DFT results

Calculations on layered hexagonal (held flat) GaN with Ca on 6.25% of the cation sites and compensating vacancies on 2.08% of the N sites (stress-free, one quasi-random Ga45Ca3N47 cell) with HSE06 on r²SCAN+rVV10 geometries (remark: not checked against measurements) yield an energy relative to the wurtzite phase of 408.7 meV per formula unit. Calculations on layered hexagonal (held flat) GaN with B on 20.8% of the cation sites (stress-free, one quasi-random Ga38B10N48 cell) with r2SCAN (remark: not checked against measurements) yield an energy relative to the wurtzite phase of 387.8 meV per formula unit. With LDA, we obtain for zinc blende Al0.75Sc0.25N with Y on 12.5% of the cation sites (stress-free, one quasi-random Al30Sc12Y6N48 cell) (remark: not checked against measurements) an energy relative to the wurtzite phase of 120.9 meV per formula unit. Calculations on cubic zinc-blende AlN with 16.7% of the cations substituted by In (unstressed, disorder represented by a single Al$_{40}$In$_8$N$_{48}$ quasirandom cell) with LDA (remark: not checked against measurements) yield an energy relative to the wurtzite phase of 29.2 meV per formula unit. With PBEsol, we obtain for cubic rocksalt (B1) AlN with 4.17% dysprosium substitution on the cation sublattice (unstressed, disorder represented by a single Al$_{46}$Dy$_2$N$_{48}$ quasirandom cell) (remark: the same calculation in r2SCAN+rVV10 missed its lab check) an energy relative to the wurtzite phase of 243.2 meV per formula unit. Calculations on layered hexagonal (held flat) Al0.67Sc0.33N with Mg on 4.17% of the cation sites and O on 4.17% of the anion sites (stress-free, one quasi-random Al30Sc16Mg2N46O2 cell) with LDA (remark: not checked against measurements) yield an energy relative to the wurtzite phase of 22.9 meV per formula unit. With PBEsol, we obtain for cubic zinc-blende Al$_{0.67}$Sc$_{0.33}$N with 50% of the cations substituted by Ga (unstressed, disorder represented by a single Ga$_{24}$Sc$_{16}$Al$_8$N$_{48}$ quasirandom cell) (remark: not checked against measurements) an energy relative to the wurtzite phase of 63.1 meV per formula unit. Calculations on planar-constrained hexagonal h-AlN with 4.17% of the cations replaced by Li and 8.33% by Ti (unstressed, disorder represented by a single Al$_{42}$Ti$_4$Li$_2$N$_{48}$ quasirandom cell) with PBEsol (remark: not checked against measurements) yield an energy relative to the wurtzite phase of 104.9 meV per formula unit. With HSE06 on r²SCAN+rVV10 geometries, we obtain for layered hexagonal (held flat) ZnO with Ca on 8.33% of the cation sites (stress-free, one quasi-random Zn44Ca4O48 cell) (remark: not checked against measurements) an energy relative to the wurtzite phase of 115.6 meV per formula unit. With LDA, we obtain for (Ca, O)-codoped Al$_{0.67}$Sc$_{0.33}$N in the layered hexagonal structure (buckling fixed at zero, 4.17% cation and 4.17% anion substitution, respectively) (unstressed, disorder represented by a single Al$_{30}$Sc$_{16}$Ca$_2$N$_{46}$O$_2$ quasirandom cell) (remark: not checked against measurements) an energy relative to the wurtzite phase of 46.3 meV per formula unit. Calculations on cubic zinc-blende Al$_{0.83}$Sc$_{0.17}$N with 16.7% of the cations substituted by Lu (unstressed, disorder represented by a single Al$_{32}$Sc$_8$Lu$_8$N$_{48}$ quasirandom cell) with r²SCAN+rVV10 (remark: not checked against measurements) yield an energy relative to the wurtzite phase of 107.1 meV per formula unit. Calculations on Al$_{0.75}$Sc$_{0.25}$N in the flat-layer P6_3/mmc-type hexagonal structure (planarity imposed), 2.08% of cation sites occupied by Gd (unstressed, disorder represented by a single Al$_{35}$Sc$_{12}$GdN$_{48}$ quasirandom cell) with r2SCAN (remark: not checked against measurements) yield an energy relative to the wurtzite phase of 134.3 meV per formula unit. With r2SCAN, we obtain for planar-constrained hexagonal h-AlN with 12.5% of the cations replaced by Mg and 4.17% by Mo (unstressed, disorder represented by a single Al$_{40}$Mg$_6$Mo$_2$N$_{48}$ quasirandom cell) (remark: not checked against measurements) an energy relative to the wurtzite phase of 139.2 meV per formula unit. Calculations on cubic zinc-blende Zn$_{0.67}$Mg$_{0.33}$O with Ge substituted on 2.08% of the cation sites and 2.08% of the cation sites left vacant for charge compensation (unstressed, disorder represented by a single Zn$_{30}$Mg$_{16}$GeO$_{48}$ quasirandom cell) with PBEsol (remark: not checked against measurements) yield an energy relative to the wurtzite phase of 28.7 meV per formula unit. With LDA, we obtain for cubic zinc-blende AlN with 16.7% of the cations substituted by Ca and 16.7% by Si (unstressed, disorder represented by a single Al$_{32}$Ca$_8$Si$_8$N$_{48}$ quasirandom cell) (remark: not checked against measurements) an energy relative to the wurtzite phase of 59.7 meV per formula unit. With LDA, we obtain for Al$_{0.75}$Sc$_{0.25}$N in the flat-layer P6_3/mmc-type hexagonal structure (planarity imposed), 16.7% of cation sites occupied by Ga (unstressed, disorder represented by a single Al$_{28}$Sc$_{12}$Ga$_8$N$_{48}$ quasirandom cell) (remark: not checked against measurements) an energy relative to the wurtzite phase of 125.4 meV per formula unit. Calculations on rock salt GaN with Dy on 25% of the cation sites (stress-free, one quasi-random Ga36Dy12N48 cell) with HSE06 on r²SCAN+rVV10 geometries (remark: the same calculation in r2SCAN+rVV10 missed its lab check) yield an energy relative to the wurtzite phase of 591.3 meV per formula unit. Calculations on the zinc-blende phase of GaN in which zinc substitutes for 4.17% of the cations and oxygen for 4.17% of the anions (unstressed, disorder represented by a single Ga$_{46}$Zn$_2$N$_{46}$O$_2$ quasirandom cell) with r2SCAN (remark: not checked against measurements) yield an energy relative to the wurtzite phase of 13.6 meV per formula unit. With r2SCAN, we obtain for cubic zinc-blende Al$_{0.67}$Sc$_{0.33}$N with 4.17% of the cations substituted by Ca and 4.17% by Si (unstressed, disorder represented by a single Al$_{28}$Sc$_{16}$Si$_2$Ca$_2$N$_{48}$ quasirandom cell) (remark: not checked against measurements) an energy relative to the wurtzite phase of 99.0 meV per formula unit. With HSE06 on r²SCAN+rVV10 geometries, we obtain for cubic zinc-blende GaN with 16.7% of the cations substituted by Mg and 8.33% by Nb (unstressed, disorder represented by a single Ga$_{36}$Mg$_8$Nb$_4$N$_{48}$ quasirandom cell) (remark: not checked against measurements) an energy relative to the wurtzite phase of 86.0 meV per formula unit. With HSE06 on r²SCAN+rVV10 geometries, we obtain for ZnO in the flat-layer P6_3/mmc-type hexagonal structure (planarity imposed), 75% of cation sites occupied by Mg (unstressed, disorder represented by a single Mg$_{36}$Zn$_{12}$O$_{48}$ quasirandom cell) (remark: not checked against measurements) an energy relative to the wurtzite phase of -27.6 meV per formula unit. Calculations on Zn+Ta co-substituted rocksalt AlN (cation-site fractions: 25% Zn, 12.5% Ta) (unstressed, disorder represented by a single Al$_{30}$Zn$_{12}$Ta$_6$N$_{48}$ quasirandom cell) with HSE06 on r²SCAN+rVV10 geometries (remark: the same calculation in r2SCAN+rVV10 missed its lab check) yield an energy relative to the wurtzite phase of 310.7 meV per formula unit. With HSE06 on r²SCAN+rVV10 geometries, we obtain for cubic zinc-blende AlN with 8.33% of the cations substituted by Ca and 4.17% by Ta (unstressed, disorder represented by a single Al$_{42}$Ca$_4$Ta$_2$N$_{48}$ quasirandom cell) (remark: not checked against measurements) an energy relative to the wurtzite phase of 109.3 meV per formula unit. With LDA, we obtain for zinc blende AlN with Ca on 25% of the cation sites and Ta on 12.5% of the cation sites (stress-free, one quasi-random Al30Ca12Ta6N48 cell) (remark: not checked against measurements) an energy relative to the wurtzite phase of 58.2 meV per formula unit.